| compound | case | method | remark | result |
|---|---|---|---|---|
| amorphous 2:1:1 indium-gallium-zinc oxide | In atom (neighbours O at 2.02, 2.08, 2.20 and 2.24 Å; H at 2.28 Å; nearest metal In at 3.03 Å; 2.13 Å from the defect) at an O vacancy holding one H (charge 0; as H on metal; the missing O was bonded to 3 In and 1 Zn; nearest metals In at 2.0 Å, In at 2.1 Å, In at 2.4 Å, Zn at 2.5 Å and Zn at 3.5 Å) | HSE06 on r2SCAN geometries | a learned potential made the glass; it may ionize in a larger cell; this form is never the stable one in HSE06 | Ns↑ − Ns↓ in the atom's PAW sphere 0.037 electrons; p contribution to the atom's net spin in its projector augmented-wave (PAW) sphere 0.030 electrons; d-orbital spin population in the atom's PAW sphere 0.009 electrons |
| HfSe2-supported HfSSe layer (S-Hf-Se upward) in AbC BaC registry | sites labeled bottom to top, uppercase for anions and lowercase for cations, strained to the same lattice parameter | r2SCAN+rVV10 | not checked against measurements | ΔE vs. AbC AcB stacking -0.84 meV per unit cell; vertical separation between the closest atomic planes of neighboring layers 3.151 Å; potential step (top vacuum minus bottom vacuum) -90.7 mV; in-plane rigid-layer mode frequency 11.9 cm⁻¹; ω_LBM (rigid layers) 27.3 cm⁻¹; electron transfer between the layers (positive when the upper layer gains electrons) 0.82 ×10¹² cm⁻² |
| N-doped Σ3(110) twist grain boundary in bcc tungsten | one impurity atom per 0.85 nm² | r2SCAN | only its sign was checked against measurements | free-surface minus interface segregation energy per solute atom (Rice-Wang, negative = embrittling), with the solute at its as-cleaved surface site -1.77 eV; change in work of separation per unit area (solute left in its as-cleaved position) -0.33 J/m2 |
| gas-phase proton-transfer reaction SiBr4 + CH3CH2OH → SiBr3OCH2CH3 + HBr | - | r2SCAN-D4//ωB97X-D3(BJ) | - | ΔH_rxn at 298 K -38.3 kJ mol⁻¹ |